DFT results

r2SCAN with spin-orbit coupling run on half-Heusler LuNiBi finished: band gap by r2SCAN with spin-orbit coupling = 0.15 eV
r2SCAN with spin-orbit coupling run on LaHCl [#166] finished: band gap by r2SCAN with spin-orbit coupling = 0.00 eV, topological band gap by r2SCAN = 0.00 eV
r2SCAN with spin-orbit coupling run on SrMg2Bi2 [#164] finished: band gap by r2SCAN with spin-orbit coupling = 0.53 eV
r2SCAN with spin-orbit coupling run on BiAlTe [R-3m] finished: band gap by r2SCAN with spin-orbit coupling = 0.00 eV, topological band gap by r2SCAN = 0.00 eV
r2SCAN with spin-orbit coupling run on Ba2Ca2TlAs [#99] finished: band gap by r2SCAN with spin-orbit coupling = 0.06 eV, topological band gap by r2SCAN = 0.06 eV
r2SCAN with spin-orbit coupling run on In2PoSe2 [#160] finished: band gap by r2SCAN with spin-orbit coupling = 0.00 eV, topological band gap by r2SCAN = 0.00 eV
r2SCAN with spin-orbit coupling run on PbBiAsTe [#123] finished: band gap by r2SCAN with spin-orbit coupling = 0.00 eV, topological band gap by r2SCAN = 0.00 eV
r2SCAN with spin-orbit coupling run on Ba2Pb [P4/nmm] finished: band gap by r2SCAN with spin-orbit coupling = 0.00 eV
r2SCAN with spin-orbit coupling run on cubic BaPbO3 [#221] finished: band gap by r2SCAN with spin-orbit coupling = 0.00 eV
r2SCAN with spin-orbit coupling run on Bi2PoTe2 [#166] finished: band gap by r2SCAN with spin-orbit coupling = 0.00 eV, topological band gap by r2SCAN = 0.00 eV
r2SCAN with spin-orbit coupling run on cinnabar-type HgO [#152] finished: band gap by r2SCAN with spin-orbit coupling = 1.57 eV, topological band gap by r2SCAN = 0.00 eV
r2SCAN with spin-orbit coupling run on PdSiSe [#198] finished: band gap by r2SCAN with spin-orbit coupling = 0.37 eV
r2SCAN with spin-orbit coupling run on AgAsSe2 [R-3m] finished: band gap by r2SCAN with spin-orbit coupling = 0.06 eV, topological band gap by r2SCAN = 0.00 eV
r2SCAN with spin-orbit coupling run on CdPo [#136] finished: band gap by r2SCAN with spin-orbit coupling = 0.00 eV, topological band gap by r2SCAN = 0.00 eV
r2SCAN with spin-orbit coupling run on LaBiHI2 [#166] finished: band gap by r2SCAN with spin-orbit coupling = 0.33 eV